Calculations on CoV3Mo2 in R-3m, #166 with PBEsol yield a B0 of 242 GPa.
With r2SCAN, we obtain for Ni5PdFe6 in Cmmm, #65 a B0 of 193 GPa.
Calculations on ZnAg4Sr in P-6m2, #187 with MACE-MPA-0 (machine-learned potential) yield a B0 of 52 GPa.
Calculations on NiPtFe2 in I4/mmm, #139 with PET-OMat-S (machine-learned potential) yield a B0 of 176 GPa.
Calculations on Ag2TiHf in Cmm2, #35 with r2SCAN yield a B0 of 126 GPa.
Calculations on V4Pd4AgAu3 in C2 with PET-OMat-S (machine-learned potential) yield a B0 of 157 GPa.
With r2SCAN, we obtain for ZrCo2Ge2 in Fmmm, #69 a B0 of 176 GPa.
With r2SCAN, we obtain for In2Ag4Cu2Au in Cm, #8 a B0 of 106 GPa.
With r2SCAN, we obtain for Zr3TiW2Si4 in Amm2 a B0 of 182 GPa.
With PBEsol, we obtain for AlAu3Pd4 in I4/mmm, #139 a B0 of 186 GPa.
With MACE-MPA-0 (machine-learned potential), we obtain for NiFeY2Ge4 in Amm2, #38 a B0 of 92 GPa.
Calculations on Cs2NH5 in Cm, #8 with r2SCAN yield a B0 of 9 GPa.
With r2SCAN+rVV10, we obtain for double perovskite MoNiBa2O6 a B0 of 151 GPa.
Calculations on TiCuGe in I4/mmm, #139 with SevenNet-0 (machine-learned potential) yield a B0 of 108 GPa.
Calculations on SrPd2In in P63/mmc with PBEsol yield a B0 of 49 GPa.
With MACE-MPA-0+D3(BJ) (machine-learned potential), we obtain for Au4In4Te3Se5 in P1 a B0 of 28 GPa.
With PBEsol, we obtain for Zr6Al2GaN3 in C2/m a B0 of 148 GPa.
Calculations on Au2RbK5Br4 in C2, #5 with r2SCAN yield a B0 of 15 GPa.
Calculations on CuAgAl2S3Te in P1 with PET-MAD-S 1.6 (machine-learned potential) yield a B0 of 63 GPa.
With rVV10, we obtain for TaTe3 in P21/m, #11 a B0 of 39 GPa.
With PBEsol, we obtain for WNb2Ge6 in C222, #21 a B0 of 168 GPa.
Calculations on Y5SnSe4 in I4/m with PBEsol yield a B0 of 78 GPa.
Calculations on ScNbO4 in C2/c with PBEsol yield a B0 of 163 GPa.
Calculations on ZnTi4N3 in P63/mmc, #194 with PET-OMat-S (machine-learned potential) yield a B0 of 173 GPa.